Calculated properties

DFT (r2SCAN) predicts that near-interfacial V_O defect with one Se atom added, a-SiO2 on a-InGaZnO4 (1.3 Å from interface 1 on the amorphous InGaZnO4 side) (remark: one site in one model; the glass itself may hold the carrier; includes a wider rearrangement of the stack; the same calculation in HSE06 missed its lab check) has an E(+2/0) − EV, with EV of amorphous InGaZnO4 of 1.02 eV.